First-principles data

At the HSE06-D3(BJ)//r2SCAN+rVV10 with a ωB97M-V cluster correction level, the reaction O-SiH2(NHtBu)* + iPrOH → O-SiH2(OiPr)* + tBuNH2 (co-reactant's ligand exchange; following O-H* + SiH2(NHtBu)2 → O-SiH2(NHtBu)* + tBuNH2; the grafted Si is bonded to one O of the surface) on α-cristobalite SiO2(101) surface with 4.9 single silanol groups/nm² (computational cell spanning 1.63 nm^2) (remark: not checked against measurements) shows an adsorption energy prior to reaction (negative values indicate binding) of -0.89 eV and an E(separated products) − E(separated reactants) of -0.18 eV.
According to HSE06-D3(BJ)//r2SCAN+rVV10 with a ωB97M-V cluster correction, the etch step (*Ge)(*GeH)2Ge(NH2) + HF(g) → (*Ge)(*GeH)GeF(NH2) + *GeH2 (HF breaking the Ge-Ge chain bond) on slab of Ge(110) whose top-layer atoms are each capped with one H (lateral cell size: 1.36 nm²) (remark: not checked against measurements) has a pre-reaction adsorption energy (negative = favorable) of -0.57 eV and a ΔE_rxn from isolated reactants to product of 0.75 eV.
According to RPBE//r2SCAN+rVV10, the etch step (*N)2(*NH)SiF + HF(g) → (*N)(*NH)SiF2 + *NH (HF breaking the Si-N back bond (to *N)) on β-Si3N4(0001) with 6.0 OH and 6.0 NH per nm² (1.50 nm² cell) (remark: not checked against measurements; the surface is metastable, as it has a lower form) has a pre-reaction adsorption energy (negative = favorable) of -0.30 eV.
According to r2SCAN+rVV10, the etch step (*Si)SiBr3 + Br2(g) → *SiBr + SiBr4(g) (Br2 breaking the last Si-Si back bond; once the site has reacted with 2 HBr) on Si(100)-(2×1), with one H on each dimer atom (1.18 nm² cell) (remark: not checked against measurements) has a pre-reaction adsorption energy (negative = favorable) of -0.35 eV.